When calcium tetraboride (space group P4/mbm) is calculated with r2SCAN meta-GGA (remark: +1.03 eV and +0.97 eV on other faces), the r²SCAN adsorption energy difference ΔE_H* − ΔE_Cl* is 0.64 eV.